Simulation summary

Compound & Space group & Case & Theory & Surface energy [J/m2] \\
\hline
V$_{4}$AuAlC$_{2}$ & P-6m2, no. 187 & (11-20)-oriented surface, slab thickness = 7.2 Å & PET-MAD-S 1.6 (machine-learned potential) & 2.78 \\